RPBE//rev-vdW-DF2 gives adsorbed SiH$_{3}$Br on Si–Ti-terminated C54-TiSi$_{2}$(131) (lattice constants ordered a < b < c) (remark: the same calculation in rev-vdW-DF2 missed its lab check on binding energies; some starts fell apart, so it may be short-lived) a harmonic free energy of adsorption at 10 Pa and 200 °C of 0.45 eV, a harmonic free energy of adsorption at 10 Pa and 300 °C of 0.70 eV and a harmonic free energy of adsorption at 10 Pa and 400 °C of 0.94 eV.